ZnIrTiMg in F-43m, No. 216 / r²SCAN / DOS at the Fermi level (SOC included): 0.73 per eV per atom / cohesive energy with SOC: 4.05 eV/atom
Ga8Au2Pt3 in Cmmm, No. 65 / r²SCAN / DOS at the Fermi level (SOC included): 0.31 per eV per atom
SnAl2Y2 in Cmmm, No. 65 / r²SCAN / DOS at the Fermi level (SOC included): 0.34 per eV per atom
Mg3Ir2CuIn3 in P-62m / r²SCAN / DOS at the Fermi level (SOC included): 0.41 per eV per atom
La2PtZn2 in C2/m / r²SCAN / DOS at the Fermi level (SOC included): 0.84 per eV per atom / cohesive energy with SOC: 3.85 eV/atom
InFe2Hf3 in P4/mmm, No. 123 / r²SCAN / DOS at the Fermi level (SOC included): 0.54 per eV per atom
BiPbPd2 in Cm, No. 8 / r²SCAN / DOS at the Fermi level (SOC included): 0.38 per eV per atom
ScCs2Te3O12 in R-3m, No. 166 / r²SCAN / DOS at the Fermi level (SOC included): 0.32 per eV per atom
PtRhSb4 in P21/c, No. 14 / r²SCAN / DOS at the Fermi level (SOC included): 0.51 per eV per atom
VCo2Te3 in P21/m, No. 11 / r²SCAN+rVV10 / DOS at the Fermi level (SOC included): 0.29 per eV per atom
SnYbTeO6 in P312, No. 149 / r²SCAN / DOS at the Fermi level (SOC included): 0.55 per eV per atom
SnLa in Cmmm, No. 65 / r²SCAN / DOS at the Fermi level (SOC included): 0.53 per eV per atom
SnIn5Pt3 in C2/c, No. 15 / r²SCAN / DOS at the Fermi level (SOC included): 0.35 per eV per atom
Cr2USi2 in I4/mmm, No. 139 / r²SCAN / DOS at the Fermi level (SOC included): 0.92 per eV per atom
Ca5Au2Sb5 in C2/m / r²SCAN+rVV10 / DOS at the Fermi level (SOC included): 0.30 per eV per atom
Cu2AgTl2F7 in I4/mmm, No. 139 / r²SCAN / DOS at the Fermi level (SOC included): 0.14 per eV per atom